Computed values

Compound, Space group, System, Theory, Ground-state q_Bader(As) [e], Change in As Bader charge relative to the perfect crystal [e]
CuAu-I ordered InGaAs2, "P-4m2, no. 115", "Be-H pair (Be_Ga–H_i), In and Ga in alternate (001) planes (the real alloy is mostly random), charge 0, atom: As with 1 Be at 2.22 Å, 1 Ga at 2.46 Å and 2 In at 2.62 Å, 2.2 Å from the defect", r2SCAN meta-GGA, -1.03, -0.34